gas-phase reaction AlH2(OEt) → AlH2(OH) + C2H4 / r²SCAN-D4//PBE0-D3(BJ) (remark: not checked against measurements) / enthalpy of reaction at 298 K: 58.4 kJ/mol
amorphous In-Ga oxide (In:Ga = 3:1), In atom (bonded to 5 O; to 6 O without the defect; 2.55 Å from the defect) at an O vacancy holding one H (charge -1; as H on metal; the missing O was bonded to 3 In and 1 Ga; nearest metals In at 2.0 Å, Ga at 2.1 Å, In at 2.5 Å, In at 3.3 Å and In at 3.6 Å) / HSE06 on r²SCAN geometries (remark: such values missed their lab check, which had only other elements; a learned potential made the glass; it may ionize in a larger cell; metals trap two of the electrons, and in HSE06 such forms are almost never as stable as charge +1; includes a lasting rearrangement of the glass) / nuclear quadrupole interaction constant C_Q(¹¹⁵In): 217 MHz
gas-phase dissociative electron attachment e⁻ + SiMe(NEt2) → SiMe⁻ + NEt2 / ωB97M-V//ωB97X-D3(BJ) (remark: not checked against measurements) / thermochemical onset at 0 K: 3.31 eV
CaF2 [Fm-3m, cubic], fluorite, sheared on the (001) plane in the [110] direction, all other stresses relaxed to zero / r2SCAN meta-GGA (remark: past the first instability in r2SCAN) / true shear stress at a shear strain of 21%: 5.96 GPa / true shear stress at a shear strain of 24.5%: 6.31 GPa / true shear stress at a shear strain of 26.1%: 6.32 GPa / true shear stress at a shear strain of 28%: 6.29 GPa / true shear stress at a shear strain of 31.5%: 5.92 GPa
wurtzite Al0.67Sc0.33N co-doped with Si on 4.17% of cation sites and C on 4.17% of anion sites, fully relaxed Al30Sc16Si2C2N46 supercell, one special quasi-random structure / HSE06 hybrid DFT / open-circuit longitudinal sound velocity along the c axis: 8.92 km s⁻¹
P42/nmc-phase Hf0.5Zr0.5O2 whose cation sites are 6.25% Gd and whose O sites are 1.56% vacant, the vacancies compensating the dopant, in-plane lattice fixed to the polar phase's (001) plane at -2% biaxial strain, most stable orientation of this phase, one Hf15Zr15Gd2O63 special quasirandom structure / r2SCAN meta-GGA (remark: not checked against measurements; the tetragonal cell is distorted, and is tetragonal only on average) / ε_∞ (mean): 4.82
SiH3(NMe2) adsorbed on bare hexagonal La2O3(0001), adsorbed as the whole molecule, 0.83 per square nanometre / r²SCAN+rVV10 / surface deformation energy: 0.70 eV / distortion energy of the adsorbate, E_dist,ads: 2.99 eV / interaction energy of the strained adsorbate and surface in the distortion/interaction analysis: -4.97 eV / non-local van der Waals contribution to the adsorption energy: -0.42 eV
clean Si(001)-2×1, reaction GeH4(g) → GeH3* + H* (dissociative adsorption; GeH3 goes to the Si atom and H to the As atom) at the two atoms of one dimer (bare Si and bare As), 2.36 nm² cell / transition-state theory on rev-vdW-DF2//r²SCAN+rVV10 (remark: r2SCAN+rVV10 missed its lab check on barriers; a lower path may exist) / decadic logarithm of the rate per available site in 1/s, from the gas phase over the barrier, at 1 Torr and 400 °C: -1.1 / decadic logarithm of the rate per available site in 1/s, from the gas phase over the barrier, at 1 Torr and 600 °C: 0.0 / decadic logarithm of the rate per available site in 1/s, from the gas phase over the barrier, at 1 Torr and 800 °C: 0.7 / decadic logarithm of the rate per available site in 1/s, from the gas phase over the barrier, at 1 Torr and 1000 °C: 1.3
HfO2:(Ca,Mo) in the polar Pca2₁ phase, on 6.25% and 6.25% of cation sites respectively, zero external stress, one special quasi-random Hf28Ca2Mo2O64 cell, domain-wall-free switching with interchange of the spacer and polar layers / r²SCAN+rVV10 (remark: this method missed its lab check; another path to the same state is lower; real films switch at far lower fields) / forward-switching intrinsic E_c, from the steepest gradient of the energy–polarization path: 10.7 MV/cm / intrinsic switching field from the maximum slope of the energy path, backward: 11.7 MV/cm
bare Si(100), with buckled dimers (p(2×2)), surface Si atom (bonded to 3 Si, and to F of the adsorbate; 0.3 Å below the adsorbate-free surface's top heavy atom; one of 3 alike) beside reacted SF4 (split into FS (on Si) and 3 × F (on Si)), coverage 0.85 per nm² / r²SCAN on r²SCAN+rVV10 geometries (remark: other products may be lower) / ground-state q_Bader(Si): 0.80 e / final-state Bader charge of Si, including the core-hole charge: -0.20 e / peak-to-peak variation of the initial-state silicon 2p3/2 shift among like atoms: 0.28 eV
Al2O3 (amorphous, 7.2 surface OH per nm²), surface Al atom (bonded to 3 O, and to N of the adsorbate; 0.7 Å below the adsorbate-free surface's top heavy atom) beside intact adsorbed NH, surface coverage 0.90 nm⁻² / r²SCAN on r²SCAN+rVV10 geometries (remark: one small patch, and a learned potential made the glass; the surface is metastable, as it has a lower form; at best metastable, as a reacted form is lower; a bond of the surface opens) / ground-state q_Bader(Al): 2.47 e / final-state Bader charge of Al, including the core-hole charge: 2.92 e
undoped tetragonal HfO2 (P42/nmc) with charge-uncompensated vacancies on 4.69% of O sites, relaxed lattice, Hf32O61 simulation cell / HSE06 hybrid DFT (remark: the same calculation in r2SCAN+rVV10 missed its lab check; the cell is held, and may deform if free) / mean static dielectric constant at fixed strain: 75.1 / lowest principal static dielectric constant at constant strain: 17.9 / second-largest principal static permittivity at constant strain: 98.1 / maximum principal value of the clamped static dielectric tensor (constant strain): 109.4
a-SiO2 with an OH site density of 4.1 sites/nm², bis(ethylcyclopentadienyl)ruthenium adsorbed on a full inhibitor layer of methanesulfonic acid (bound by MeSO3H + OH* → CH3SO3* + H2O; 3.4 per nm²), slab cell with a surface area of 1.45 nm² / transition-state theory on HSE06-D3(BJ)//r²SCAN+rVV10 (remark: not checked against measurements; one patch of a glass that a learned potential made; the slab has a lower form; with estimated vibrations) / E_a(molecular desorption, 250 °C) in the Arrhenius rate law: 0.72 eV / log10 of the rate coefficient for molecular desorption in s⁻¹ at 150 °C: 9.6 / log10 of the rate coefficient for molecular desorption in s⁻¹ at 250 °C: 11.3 / log10 of the rate coefficient for molecular desorption in s⁻¹ at 350 °C: 12.4
H3PO4-assisted Si-O hydrolysis step in aqueous etching of SiO2 (modeled by the Si(OSiH3)F2-OSiH3 cluster), with 3 extra explicit water molecules and 1 M etchant, via an associative route / r²SCAN-D4/SMD//B3LYP-D4 (remark: this method missed its lab check; the change with temperature is unreliable) / log10(k_Eyring/s⁻¹) per bond at 80 °C with 1 mol/L etchant: 3.6 / log10(k_Eyring/s⁻¹) per bond at 160 °C with 1 mol/L etchant: 3.2
ZnO [P63mc, hexagonal], cadmium replacing zinc at the prismatic stacking fault on the (11-20) plane, 1/2[1-101] translation, in the 0 charge state / HSE06 on r²SCAN geometries (remark: not checked against measurements) / segregation energy at the site closest to the fault plane (negative = bound): -0.115 eV
oxygen interstitial (O_i) in amorphous Ga-Zn oxide with Ga:Zn = 5:1, at a site where it rests at charge 0 as a peroxide ion, with O bonded to Ga at 1.90 Å, Ga at 2.23 Å, Zn at 2.36 Å, and O bonded to Ga at 1.96 Å, Ga at 2.08 Å / HISS (remark: a learned potential made the glass; not checked against measurements, and a related check on crystals missed; a single hole may be bound too weakly; one site in one model) / (0/-) defect level below the bottom of the conduction band: 1.84 eV / (-/2-) defect level below the bottom of the conduction band: 2.69 eV / (0/-) defect level above the top of the valence band: 2.79 eV / (-/2-) defect level above the top of the valence band: 1.94 eV
O at the Σ5 (210)[001] symmetric tilt grain boundary in bcc Mo, GB solute coverage = 1.13 atoms nm⁻² / DFT (PBEsol) (remark: the same calculation in r2SCAN missed its lab check) / energy change on moving the solute from its most stable bulk Mo site to the most stable segregation site (negative if bound): -2.55 eV
ordered Hf0.5Zr0.5O2 [P-1, triclinic], point defect Cu_Zr, alloy with ordered site occupancies / r²SCAN with HSE06 band edges (remark: less sure for a partly filled d or f shell; the carriers may be the host's own; a charge may not be stable; the host's gap may be too narrow; this method missed its lab check) / (3+/2+) defect level above the top of the valence band: 0.33 eV / (3+/2+) defect level below the bottom of the conduction band: 5.04 eV
cubic Sc2O3 [Ia-3, cubic], point defect C_i, atoms exchanged with reservoirs of the pure elements / r²SCAN with HSE06 band edges (remark: a lower state may be missing; not checked against measurements) / formation energy with the Fermi level at midgap: 4.87 eV / lowest-formation-energy charge state at midgap: 2 e
the gas-phase dissociative ionization e⁻ + IrCp(CO)(PMe3) → Ir(CO)(PMe3)⁺ + Cp + 2 e⁻ / ωB97M-V//ωB97X-D3(BJ) (remark: not checked against measurements) / thermochemical onset at 0 K: 10.76 eV
adlayer of RhCp on Si-terminated MnP-type RhSi(011) (axes b < a < c), lateral cell area: 1.58 nm² / r²SCAN+rVV10//rev-vdW-DF2 (remark: not checked against measurements; the surface itself rearranges) / ΔE_f per adsorbate at 4.4 nm^-2 vs. Rh(s), CH4(g), H2(g), mean: 5.72 eV
gas-phase ligand-exchange reaction BCl3 + Al(C2H5)3 → BCl2CH2CH3 + Al(C2H5)2Cl / ωB97X-D3(BJ) / r(B–Cl) of the reacting bond in the first reactant: 1.74 Å / first-reactant Mayer bond order for the B–Cl bond that undergoes reaction: 1.33 / Hirshfeld stockholder charge of the first reactant's boron atom: 0.16 e / bond distance d(Al–C) (reactant 2, reacting bond): 1.96 Å / Mayer bond order (MBO) of the reactive Al–C bond in the second reactant: 1.03 / Hirshfeld atomic charge q(Al) in the second reactant: 0.57 e
the aqueous cleavage of the Si-C bond of Si(OH)3-C(SiH3)3 (a cluster model of SiC or SiCO) by F⁻, 3 further explicit waters, etchant at 1 mol/L, associative path / B3LYP-D4/C-PCM (remark: this method missed its lab check) / ΔG at 25 °C from the lower to the upper of the two points defining the ωB97M-V barrier: 93.8 kJ/mol
Br-covered Re(0001) (3.8 Br atoms per nm² on the terrace), etch step *ReBr + *Br → ReBr2(g) (the Re is an adatom, and takes Br from the terrace), A = 1.05 nm² per surface cell / transition-state theory on r²SCAN+rVV10 (remark: not checked against measurements; a higher saddle may lie on the way; the products lie above the transition state) / log10[k(25 °C)/s⁻¹] for crossing the barrier: 4.8 / log10[k(250 °C)/s⁻¹] for crossing the barrier: 8.1 / log10[k(600 °C)/s⁻¹] for crossing the barrier: 9.9
C vacancy near the interface of SiO2 on 4H-SiC(11-20), site coordinated to 4 Si in the 4H-SiC layer, at a distance of 6.8 Å from interface 2 / r2SCAN meta-GGA (remark: one site in one model; the same calculation in HSE06 missed its lab check) / trap energy E_T − E_V for the +2/+1 transition, with E_V of 4H-SiC: 1.14 eV / trap energy E_T − E_V for the +1/0 transition, with E_V of 4H-SiC: 1.34 eV / trap energy E_T − E_V for the 0/-2 transition, with E_V of 4H-SiC: 2.35 eV
solid In(dmap)2(Me), hypothetical molecular crystal, P-1, primitive cell containing 2 f.u., structure prototype: the Ga analog / rev-vdW-DF2 / average In–O bond length: 2.102 Å / average In–C bond length: 2.163 Å / average In–N bond length: 2.400 Å / intermolecular d_min(O···H): 2.24 Å / intermolecular d_min(C···H): 2.82 Å / shortest intermolecular d(H···H): 2.31 Å
clean Si0.5Ge0.5(001)-(2×1), reaction BH3(g) → BH2* + H* (dissociative adsorption) at the two atoms of one dimer (bare Si and bare Si), lateral cell area of 2.46 nm² / r²SCAN+rVV10 (remark: one random arrangement of the alloy) / length of the newly formed B-Si bond in the product: 1.94 Å / length of the newly formed H-Si bond in the product: 1.50 Å
wurtzite Al0.75Sc0.25N with Hf on 6.25% of the cation sites and compensating vacancies on 2.08% of the cation sites, (0001) film at -2% biaxial strain, one quasi-random Al32Sc12Hf3N48 cell / DFT-LDA (remark: the same calculation in HSE06 missed its lab check) / calculated band gap E_g (counting any defect levels): 2.5 eV
elementary step Ti(N(CH3)2)(NH3)* → Ti(NH3)* + N(CH3)2* over N–Ti-terminated TiN(100) / harmonic transition-state theory on optB88-vdW//rev-vdW-DF2 (remark: the same calculation in rev-vdW-DF2 missed its lab check on barriers; only an estimate, as no saddle converged) / log₁₀ of the forward rate constant k_f (s⁻¹) at 200 °C: 0.0 / log₁₀ of the forward rate constant k_f (s⁻¹) at 300 °C: 2.5 / log₁₀ of the forward rate constant k_f (s⁻¹) at 400 °C: 4.2 / 300 °C reverse rate constant per site at unit coverages, log10(k/s⁻¹): 13.1
a-In–Ga–Zn–O with cation ratio In:Ga:Zn = 3:1:1, O atom (bonded to 1 In, 1 Ga and 1 Zn; 3.72 Å from the defect) at an O vacancy (charge 0; the missing O was bonded to 2 In and 2 Zn; nearest metals In at 1.7 Å, Zn at 2.1 Å, In at 2.2 Å, Zn at 2.6 Å and Ga at 3.2 Å) / r2SCAN meta-GGA (remark: such values missed their lab check; a learned potential made the glass) / ¹⁷O QCC (C_Q): -2.72 MHz / electric field gradient asymmetry parameter: 0.64
wurtzite-type GaN with scandium substituted on 58.3% of the cation sites, fully relaxed Sc28Ga20N48 supercell, one special quasi-random structure / HSE06 hybrid DFT (remark: not checked against measurements) / static dielectric constant perpendicular to c at fixed strain: 10.92 / ε_33^S (static): 17.94
Mg and Hf co-doped wurtzite AlN (16.7% and 16.7% of cation sites, respectively), (0001) layer biaxially strained by +3%, one quasi-random Al32Mg8Hf8N48 structure, one polar domain / r2SCAN meta-GGA (remark: not checked against measurements) / C11: 281 GPa / C12: 114 GPa / C13: 118 GPa / C33: 155 GPa / C44: 119 GPa